DFT results

| Compound | Symmetry | Case | Theory | Remark | Result |
|---|---|---|---|---|---|
| MgMn2Rh3 intermetallic | No. 123 | neutral V(Rh) defect (14-fold site), 24 atoms/cell | optB88-vdW | - | density of states N(E) averaged over approximately E_F ± 0.4 eV 0.942 states/eV per atom; spin polarisation in the vicinity of the Fermi level 45.95 %; net spin magnetic moment per cell 31.75 μB; max. atomic spin moment m_s 3.456 μB |
| Si4Sn3Ge | No. 215 | Ga(Si) defect, x_Ga = 6.25% | DFT-r2SCAN | - | a-axis lattice constant 5.905 angstrom; average of the 4 shortest interatomic distances from the doping site 2.570 angstrom; relative change in volume per atom 0.320 % |
| dizirconium silicide(100) | No. 139 | 9.7 Å thin film | DFT (LDA) | - | density of states N(E) averaged over approximately E_F ± 0.2 eV 0.998 states/eV per atom |
| 1T-ZrTe2 | P-3m1 | Ta substituting for Zr, 1 in 9 | OFR2 | doubtful: it includes the strain energy of another functional's geometry | energy of substitution 2.02 eV |
| BaSrNiSbO6 | No. 216 | - | PET-OMAD-S (machine-learned potential) | - | modulus of rigidity (Hill average) 85.05 GPa; E_Hill 214.5 GPa; highest Γ-point phonon frequency of the simulation cell 627.1 cm⁻¹; Hill-averaged Poisson ratio 0.261; longitudinal wave velocity of the polycrystalline aggregate 6.264 km/s; shear sound speed (polycrystalline) 3.562 km/s |
| Ge2Mg2S3Te | No. 8 | - | mBJ | - | strong-absorption edge at α = 10 × 10⁴ cm⁻¹ 2.119 eV; spectral reflectance at 589 nm 39.37 %; index of refraction at 589 nm 4.323; extinction coefficient k at 589 nm 0.429; index of refraction at 193 nm 1.788; extinction coefficient k at 193 nm 1.893 |
| Pu2O3 | P-3m1 | - | LDA+U | - | magnetic moment 2.00 μB per atom |
| ThPtIn intermetallic | No. 189 | (10-10) face, 6.5 Å thin film | DFT-r2SCAN | - | vacuum work function 3.11 eV |